Computed values

compound	system	method	remark	incorporation energy of the added N relative to N₂ at 0 K, uncorrected [eV]
TiN/Al₀.₆₇Sc₀.₃₃N/TiN stack in short circuit ((0001)-oriented wurtzite film, Ti-terminated (111) electrodes)	8 cation planes thick, ordered alloy with zigzag chains of the rarer cation, rock-salt TiN strained to fit the film, abrupt single-domain model, polarized from bottom to top, with one added N atom in the layer of cation plane 2 from the bottom, one per 55 Å², neutral cell	LDA on r2SCAN+rVV10 geometries	not checked against measurements; the electrode is strained by up to 5.6%	0.98